Within HSEsol, Ag$_{2}$MgSiSe$_{4}$ (space group I-42m) is found to have a calculated min. direct gap of 1.79 eV, a calculated E$_{g}$^SOC of 1.71 eV, a theoretical density of 4.95 g/cm^3 and a signed distance to the hull of all other phases (positive above) of 30 meV per atom.

SrBON (space group P-1) was studied in HSE06, where its calculated min. direct gap equals 4.73 eV, its calculated E$_{g}$^SOC equals 4.72 eV, its theoretical density equals 4.15 g/cm^3 and its signed distance to the hull of all other phases (positive above) equals 5 meV per atom.

ordered Mg$_{0.5}$Cd$_{0.5}$O (space group R-3m) was studied in HSE06, where its calculated min. direct gap equals 3.44 eV, its calculated E$_{g}$^SOC equals 2.95 eV, its theoretical density equals 6.28 g/cm^3 and its signed distance to the hull of all other phases (positive above) equals 60 meV per atom.

Within HSE06, Na$_{4}$P$_{2}$Se$_{6}$ (space group P-1) is found to have a calculated min. direct gap of 2.86 eV and a calculated E$_{g}$^SOC of 2.72 eV.